First-principles data

| Crystal | Space group | Theory | Result |
|---|---|---|---|
| Gd₂SrO₄ | Pnma | hybrid DFT (HSE06) | calculated band gap 5.07 eV |
| InHgAsSe | R3m | r²SCAN+rVV10 | magnetic moment per atom 0.00 μ_B/atom |